First-principles data

clean Si(001)-2×1, with its top layer of Ge, neutral S atom on Si's site, 2.36 nm² cell | HSE06-D3(BJ)//r2SCAN+rVV10 (remark: r2SCAN+rVV10 missed its lab check; includes a rearrangement of the surface; its electronic state is in doubt; may include the trapping of the dopant's carrier) | E<sub>seg</sub>(9→4), site below a dimer row, negative = favourable: -1.39 eV